{"compound": "VW2CN2 (11-20)", "space_group": "P-6m2", "system": "8.5 Å film", "method": "r2SCAN+SOC", "electronic density of states near the Fermi level (within about 0.2 eV) [states/eV per atom]": 0.432}
{"compound": "Ti2W2CN (100)", "space_group": "I-4m2", "system": "8.4 Å film", "method": "optPBE-vdW", "remark": "doubtful: it includes the strain energy of another functional's geometry", "E_surf [J m⁻²]": 2.19}
{"compound": "RhPt3 (110)", "space_group": "P4/mmm", "system": "3.9 Å film", "method": "TASK", "electronic density of states near the Fermi level (within about 0.2 eV) [states/eV per atom]": 1.398}
{"compound": "Na2NiH4", "space_group": "I4/mmm", "system": "substitutional palladium on the nickel site (PdNi), 1 in 9", "method": "LDA", "electronic density of states near the Fermi level (within about 0.4 eV) [states/eV per atom]": 0.154}
{"compound": "V7Zn", "space_group": "R-3m", "system": "substitutional magnesium on the zinc site (Mg_{Zn}), 1 in 4", "method": "HSE06", "electronic density of states near the Fermi level (within about 0.4 eV) [states/eV per atom]": 0.754}
{"compound": "Fe4Ni5", "space_group": "I4/mmm", "system": "(100) surface, 11.3 Å film", "method": "HSE06", "remark": "doubtful: it includes the strain energy of another functional's geometry", "E_surf [J m⁻²]": 2.11}
{"compound": "Ga4NP2As", "space_group": "Pm", "system": "neutral arsenic-on-phosphorus antisite defect (AsP) (site 2 of 2), 32-atom cell, from the pure elements", "method": "PBEsol", "remark": "doubtful: it includes the strain energy of another functional's geometry", "energy of formation [eV]": 0.45}
{"compound": "Ca2Ga3Al", "space_group": "Cm", "method": "PET-OMAD-S (machine-learned potential)", "mean atomic volume [Å^3/atom]": 20.7}
{"compound": "MgRh4ZnGa2", "space_group": "P4/mmm", "system": "neutral rhodium-on-zinc antisite defect (RhZn), 32-atom cell, from the pure elements", "method": "r2SCAN", "energy of formation [eV]": 1.84}
{"compound": "wolframite-type ScNbO4", "space_group": "P2/c", "system": "Ag substituting for Sc, 1 in 4", "method": "HSE06", "unit-cell edge length a [Å]": 4.803, "length of lattice vector b [Å]": 5.710, "c lattice constant [Å]": 5.100, "mean dopant–neighbour distance over the 6 closest atoms [Å]": 2.150, "relative change in volume per atom [%]": 0.819}
{"compound": "Fe2Al (110)", "space_group": "I41/amd", "system": "5.0 Å film", "method": "r2SCAN", "E_surf [J m⁻²]": 2.22}
{"compound": "In2GeSiO7", "space_group": "Cm", "system": "substitutional scandium on the indium site (ScIn), 1 in 6", "method": "r2SCAN", "unit-cell edge length a [Å]": 6.640, "length of lattice vector b [Å]": 8.708, "c lattice constant [Å]": 4.825, "mean dopant–neighbour distance over the 6 closest atoms [Å]": 2.124, "relative change in volume per atom [%]": -0.610}